Simulation summary

1T-SnSSe, biaxially strained by -1.2% in the (0001) plane
functional: PBE+D3(BJ)
static dielectric constant ε_0: 17

AlGaInP3 (P3m1)
functional: PBEsol
remark: doubtful
static dielectric constant ε_0: 12

half-Heusler TiPtGe (F-43m)
functional: PBE
static dielectric constant ε_0: 25

Al2InP3 (I-4m2), lattice fixed to that of InAl2As3
functional: LDA
static dielectric constant ε_0: 13

GaNO4 (I-4)
functional: PBEsol
static dielectric constant ε_0: 7

Al3As2Sb (I-4m2), biaxially strained by +2% in the (001) plane
functional: r2SCAN
static dielectric constant ε_0: 11

SrBaNBr (R3m)
functional: PBEsol
static dielectric constant ε_0: 19

ordered K0.5Na0.5Cl (P-3m1), biaxially strained by +1.5% in the (0001) plane
functional: PBE
static dielectric constant ε_0: 7

Ga2O3 (R-3)
functional: PBEsol
static dielectric constant ε_0: 15
lab value: Ga2O3 (C2/m): static permittivity = 10 (approximate)

LiBO2 (P2_1/c), uniaxial ε_[001] = -2.25%, ε_⊥ = 0
functional: PBEsol
static dielectric constant ε_0: 5

tetragonal BaO2 (I4/mmm), -0.8% biaxial strain in the (100) plane
functional: PBEsol
static dielectric constant ε_0: 15
lab value: unstrained BaO2 (C11, I4/mmm): static permittivity = 10.7 (at 2 MHz)

ordered Si2.25Ge0.75N4 (P1), -1.5% biaxial strain in (100), no Poisson relaxation
functional: r2SCAN
static dielectric constant ε_0: 8

γ-Si3N4 (Fd-3m)
functional: r2SCAN
static dielectric constant ε_0: 12
lab value: Si3N4 (phase not stated): static permittivity = 7 (microwave)

ScF3 (R-3c)
functional: PBE
static dielectric constant ε_0: 8

ordered In0.75Ga0.25S (Pm)
functional: PBE+D3(BJ)
remark: doubtful
static dielectric constant ε_0: 10

GaAlPAs (Pmm2), -1.6% uniaxial strain along [010]
functional: PBEsol
remark: doubtful
static dielectric constant ε_0: 12